α-cristobalite SiO2(101) surface with 4.9 single silanol groups per nm², C atom (in a molecule with no bond to the surface; bonded to 3 H and C; one of 2 alike) of intact adsorbed Hf(MeCp)2Me(OMe), coverage = 0.61/nm2 / r2SCAN ΔSCF on r2SCAN+rVV10 geometries (remark: not checked against measurements) / core-level C 1s binding-energy shift (relative to C bonded to 3 H and C in gaseous Hf(MeCp)2Me(OMe)) -0.23 eV / initial-state part of the C 1s shift (relative to C bonded to 3 H and C in gaseous Hf(MeCp)2Me(OMe)) 0.46 eV / final-state (screening) part of the C 1s shift (relative to C bonded to 3 H and C in gaseous Hf(MeCp)2Me(OMe)) -0.69 eV